Calculated properties

* monoclinic KSrPSe4 (space group No. 11), hydrogen interstitial (H_i): the study of a defect (r2SCAN+rVV10, against HSE06's band edges) H⁺ interstitial formation energy at the valence band edge 0.24 eV, energy of formation of the defect with the Fermi energy at the gap centre, in the growth limit that favours it 1.49 eV
* tetragonal Li3AgTe2 (lithium silver telluride) (space group No. 122), hydrogen interstitial (H_i): the study of a defect (r2SCAN, against HSE06's band edges) H⁺ interstitial formation energy at the valence band edge 1.14 eV, energy of formation of the defect with the Fermi energy at the gap centre, in the growth limit that favours it 2.02 eV
* Sr2BiI (space group R-3m), interstitial H: the study of a defect (r2SCAN+rVV10, against HSE06's band edges) H⁺ interstitial formation energy at the valence band edge 0.92 eV, energy of formation of the defect with the Fermi energy at the gap centre, in the growth limit that favours it 1.08 eV
* monoclinic K3Cu3Nb2Se8 (potassium copper niobium selenide) (space group No. 15), hydrogen interstitial (H_i): the study of a defect (r2SCAN+rVV10, against HSE06's band edges) H⁺ interstitial formation energy at the valence band edge 0.88 eV, energy of formation of the defect with the Fermi energy at the gap centre, in the growth limit that favours it 2.09 eV
* monoclinic Tl2Re3Se6 (thallium rhenium selenide) (space group No. 15), hydrogen interstitial (H_i): the study of a defect (r2SCAN, against HSE06's band edges) H⁺ interstitial formation energy at the valence band edge 0.91 eV, energy of formation of the defect with the Fermi energy at the gap centre, in the growth limit that favours it 1.32 eV
* monoclinic Cd4SiSe6 (space group No. 9), hydrogen interstitial (H_i): the study of a defect (r2SCAN+rVV10, against HSE06's band edges) H⁺ interstitial formation energy at the valence band edge 0.07 eV, energy of formation of the defect with the Fermi energy at the gap centre, in the growth limit that favours it 0.97 eV